Calculated properties

At the Stillinger-Weber (force field) level, Cd7S2Se3Te2 in R3m shows a compression modulus of 51 GPa.
At the DFT-PBEsol level, RuPt2AuAl2 in P-4m2 (in the unit cell of RuPt2CuAl2) shows a phonon-limited in-plane resistivity ρ_ab at room temperature of 26.96 micro-ohm cm, a phonon-limited resistivity along the c axis at room temperature of 96.31 micro-ohm cm, an electron-phonon coupling parameter of 0.299 and a mean free path of electrons at room temperature of 5.904 nm.
According to r2SCAN+D3(BJ)-ATM, Zr3S3SeTe2 in P31m has a heat of formation of -1.55 eV/atom.
At the DFT-r2SCAN level, Cd2Hg4Se3S3 in P1 shows a lowest optical-branch frequency at the BZ center (negative for an imaginary mode) of 20.57 cm⁻¹.
According to optB88-vdW, chalcopyrite ZnSnN2 has a lowest optical-branch frequency at the BZ center (negative for an imaginary mode) of 126.7 cm⁻¹.
According to DFT-PBEsol, Ir2GeSb in Pmc2_1 has a density of states N(E) averaged over approximately E_F ± 0.2 eV of 0.166 states/eV per atom, a G_H of 76.92 GPa, a Hill Young's modulus E_H of 201.6 GPa, a ν (Hill average) of 0.311, a polycrystalline longitudinal sound velocity of 4.473 km s⁻¹ and a S-wave velocity of the polycrystalline material of 2.344 km s⁻¹.
At the DFT-PBEsol level, TiGaB in P-6m2 shows a density of states N(E) averaged over approximately E_F ± 0.2 eV of 0.158 states/eV per atom, a Fermi velocity averaged over the Fermi surface of 3.109 10⁵ m/s, a G_H of 108.2 GPa, a Hill Young's modulus E_H of 267.3 GPa, a C11 of 331.6 GPa and a C12 of 163.5 GPa.
At the r2SCAN+rVV10 level, Nb8NiRu3 in C2/m shows a density of states N(E) averaged over approximately E_F ± 0.4 eV of 0.918 states/eV per atom.
According to MACE-MPA-0 (machine-learned potential), MgTl2SeSTe2 in P1 has a compression modulus of 21 GPa.
At the DFT-r2SCAN level, Zn2SiO4 phase II shows a lowest optical-branch frequency at the BZ center (negative for an imaginary mode) of 103.6 cm⁻¹, an average high-frequency dielectric constant of 3.217, an orientationally averaged refractive index in the long-wavelength limit of 1.794 and a birefringence (n_e − n_o) of -0.020. Experiment gives Zn2SiO4 (rhombohedral, R-3) a size of the birefringence of 0.02. Experiment gives Zn2SiO4 (willemite, R-3) a refractive index of 1.69 (at 589 nm, single value).
At the SevenNet-l3i5 (machine-learned potential) level, SnTaNbO6 in Cm (+1% biaxial strain in (001), no Poisson relaxation) shows a ΔE vs. the undeformed cell of 2.116 meV per atom and an avg. in-plane stress (+ = tension) of 2.209 GPa.
At the DFT-HSE06 level, Sc2RuIr in P4/mmm (remark: doubtful: it includes the strain energy of another functional's geometry) shows a heat of formation of -1.01 eV/atom.
According to WC, Hg2SnSiSb4 in I-4 has a calculated bandgap energy of 0.00 eV.
At the PET-OMAD-S (machine-learned potential) level, Ga2BSb3 in P3m1 shows a G_H of 31.35 GPa, a Hill Young's modulus E_H of 80.10 GPa, a C11 of 102.4 GPa, a C12 of 35.72 GPa, a C13 of 35.01 GPa and a C33 of 126.3 GPa.
According to DFT-r2SCAN, Cs2AuAs in Cmcm ((001)-plane biaxial strain: +1.5%) has a lowest optical-branch frequency at the BZ center (negative for an imaginary mode) of 32.44 cm⁻¹.
At the GFN1-xTB (tight binding) level, WMo3Se8 in P-6m2 (+1.5% uniaxial strain along [11-20]) (remark: doubtful: it relaxed to a cell whose proportions differ from the given one's by over 8%) shows a ΔE vs. the undeformed cell of 1.758 meV per atom and an axial stress under uniaxial loading (tensile positive) of 1.884 GPa.
At the PET-OMat-S (machine-learned potential) level, LaLuCo2Si2 in Imma (+1.2% uniaxial strain along [100]) (remark: doubtful: it relaxed to a cell whose proportions differ from the given one's by over 8%; without LO-TO splitting) shows a maximum zone-center phonon frequency (no LO-TO splitting) of 355 cm⁻¹.
According to HSE12s, LaAgNiZn in R3m has a calculated bandgap energy of 0.00 eV.
At the TPSS level, ScSnN in P-6m2 (remark: doubtful: it includes the strain energy of another functional's geometry) shows a heat of formation of -0.83 eV/atom.
At the DFT-PBEsol level, Ca2RhCuGa in Imm2 (at p = 1 GPa) shows a volume per atom of 19.7 A^3/atom.
According to DFT-PBEsol, VTiRh6 in P4/mmm has a density of states N(E) averaged over approximately E_F ± 0.2 eV of 0.665 states/eV per atom, a G_H of 164.2 GPa, a Hill Young's modulus E_H of 410.6 GPa, a C11 of 519.8 GPa, a C12 of 104.6 GPa and a C13 of 197.9 GPa.
According to DFT-r2SCAN, Cs2Ag2Si3C in Pmm2 has a largest normal-mode wavenumber at the simulation cell's Brillouin-zone center of 1208 cm⁻¹.
According to DFT-HSE06, Pb2CuAuO4 in P4/mmm has a volume per atom of 15.3 A^3/atom.
At the PET-MAD-S 1.6 (machine-learned potential) level, TaAgGa in P4/nmm shows a lowest optical-branch frequency at the BZ center (negative for an imaginary mode) of 50.94 cm⁻¹.